[HSE06 (relaxed in HSE06)] O interstitial in amorphous InGaZnO₄ (cooling rate 3 K/ps), at a site where it rests at charge 0 as a peroxide ion, with O bonded to Ga at 1.98 Å, In at 2.13 Å, and O bonded to Zn at 2.01 Å, In at 2.23 Å, Fermi level at the conduction band minimum, against ½O2 (remark: a learned potential made the glass; not checked against measurements, and a related check on crystals missed; one site in one model): formation energy at charge 0 = 1.31 eV, formation energy at charge -1 = 0.44 eV, formation energy at charge -2 = -0.69 eV
[r2SCAN+rVV10//rev-vdW-DF2] elementary step CH₃I* → CH₃* + I* at the Al/Ni-terminated (110) surface of NiAl (remark: not checked against measurements): reaction energy for separately adsorbed reactants and products = -1.31 eV
[rev-vdW-DF2 on r2SCAN+rVV10 geometries] amorphous Si:H at 10 at.% H concentration (cell composition H₁₂Si₁₀₈), reaction Si-Si + NH3 → Si-NH2 + H-Si of one molecule with one Si-Si bond, at one 2.49 Å bond picked for a low transition state, with the attacked Si bonded to 4 Si, and the leaving Si to 4 Si at angles of 82°, 111° and 132° to the bond (remark: the same calculation in r2SCAN+rVV10 missed its lab check on reaction energies; a learned potential made the glass; some cells of the glass have a lower form): energy change on reaction, starting from the free gas and the gas-free glass (negative when favoured) = -0.53 eV
[RPBE//rev-vdW-DF2] the reaction SiH2I2* → SiH2I* + I* on Si-terminated CoSi2(111) precovered with 16.1 Si per nm², 1.12 nm² cell: reverse reaction barrier with respect to separately adsorbed products = 1.47 eV, TS energy vs. gas-phase reactant = 0.77 eV, change in transition-state energy from the clean surface, with both energies relative to the gas = -0.04 eV
[ωB97M-V/SMD//B3LYP-D4 with 12 explicit outer waters] aqueous C₃H₄NS⁺ ion, singlet; ligand, in any protonation state: thiazole: average total charge on the outer waters (IAO analysis) = 0.12 e
[r2SCAN-D4//ωB97X-D3(BJ)] gaseous ZnCl2, name: zinc dichloride (remark: not checked against measurements): adiabatic IE = 11.25 eV, vertical electron affinity = 0.32 eV, adiabatic electron affinity (EA_a) = 1.20 eV, E(neutral) − E(anion) at the anion's equilibrium geometry = 2.48 eV
[hybrid DFT (HSE06)] a Si dangling bond (backed by one Ge, one O and one Si) near the interface of HfO2/SiO2 on Si0.75Ge0.25(001) strained to Si, 0.6 Å into the Si0.75Ge0.25 from interface 1, the upper (001) face of Si0.75Ge0.25 against SiO2, total charge 0, reaction: Si-H + H′2 → Si-H′ + HH′ (remark: one path at one site in one model; an end point may not be fully relaxed; more than one step, with one saddle converged; this method missed its lab check): ETS − EIS = 1.85 eV, activation energy of the reverse reaction = 2.09 eV
[RPBE//rev-vdW-DF2] surface reaction CH₃C(CH₂)CH₃_ads → CH₃C(CH)CH₃_ads + H_ads on single-crystal Ir(111) (remark: not checked against measurements): reaction energy for separately adsorbed reactants and products = -0.15 eV